compound, case, method, remark, ⁷¹Ga quadrupole coupling constant (C_Q) [MHz], η (EFG)
a-InGaZnO4 at a low density of 5.53 g/cm³, "Ga atom (bonded to 5 O; 3.72 Å from the defect) at an O vacancy (charge 0; the missing O was bonded to 1 In and 2 Ga; nearest metals Ga at 1.6 Å, In at 1.7 Å, Ga at 2.5 Å, Zn at 3.0 Å and Ga at 3.5 Å)", DFT (r2SCAN), such values missed their lab check; a learned potential made the glass, -18.8, 0.69